Computed values

cubic dizirconium carbide (001) (film 4.7 angstroms in thickness) was studied in HSE06 (remark: doubtful: the gap is so narrow that the bands may be crossed or inverted), where its calculated E_gap equals 0.11 eV.

RbNaHgF6 (P312, trigonal) was studied in PBEsol+D3(BJ) (remark: doubtful: the cells may differ in a second way, such as a distortion that only some of them made, so their differences needn't come from the stated change), where its calculated E_gap equals 0.00 eV.

Within B3PW91, In2Ga6AsPSb6 (Imm2, orthorhombic) is found to have a calculated E_gap of 0.89 eV.

Within HSE06, Hf4CN3 (P4/mmm, tetragonal) is found to have a calculated E_gap of 0.00 eV.

The (001) surface of LiO2 (Pbca) (7.4 Å film) was studied in r²SCAN, where its calculated E_gap equals 0.71 eV.

Within HSE06, Hf4IrAuSi4 (P4/m, tetragonal) is found to have a calculated E_gap of 0.00 eV.

TiIrAl2 (I-4m2, tetragonal) was studied in r2SCAN+SOC, where its calculated E_gap equals 0.00 eV.

Within HSE06, the (010) surface of HfIn2 (Cmmm) (13.5 Å film) is found to have a calculated E_gap of 0.00 eV.